First-principles data

formula & case & functional & remark & isotropic ¹³⁹La hyperfine coupling a [MHz] & axial ¹³⁹La hyperfine coupling b (A∥ = a + 2b) [MHz] \\
\hline
A-La2O3 & silicon–vacancy defect pair (Si_La–V_O), charge 0, spin 1/2, on the O site with 4 La at a mean 2.39 Å, about Cs symmetry, nucleus: La with 7 O at 2.36 to 2.77 Å, 3.99 Å from the atom with the most spin, mean of 2 alike & DD-PBE0 on HSE06 geometries & hardly checked against measurements for such a metal; this charge is never the stable one; the orbital term is left out, and may be large; the isotropic part lacks core polarization & 7.01 & 0.24 \\